OsNb2B2 (space group #128) was studied in r2SCAN, where its B0 equals 300 GPa.
Within r2SCAN, Ni13Fe3 (space group #123) is found to have a B0 of 211 GPa.
Cs2LiBr3 (space group Cmcm) was studied in r2SCAN+rVV10, where its B0 equals 18 GPa.
Ce4Mn4O11 (space group Pm) was studied in r2SCAN+U, where its B0 equals 121 GPa.